DFT results

formula	symmetry	system	method	maximum directional lattice thermal conductivity at 300 K from the Boltzmann transport equation with r2SCAN [W/m-K]	direction-averaged phonon thermal conductivity of the isotopically pure crystal at 300 K from the Boltzmann transport equation with r2SCAN [W/m-K]	four-phonon scattering rate of heat-carrying phonons normalized to their total rate at 300 K (Boltzmann equation, r2SCAN functional) [%]	phonon mean free path at 50% cumulative lattice thermal conductivity at 300 K (BTE, r2SCAN) [nm]	aa component of the lattice thermal conductivity tensor at 300 K (BTE with r2SCAN force constants) [W/m-K]	phonon thermal conductivity along b at 300 K from r²SCAN Boltzmann transport calculations [W/m-K]
NaYO2	R-3m	temperature: 300	DFT (r2SCAN)	10.26	8.28	11.8	20.5	10.26	10.26
Cu2BeTiSe4	P-42m	temperature: 300	DFT (r2SCAN)	7.13	6.15	10.3	73.8	5.42	5.42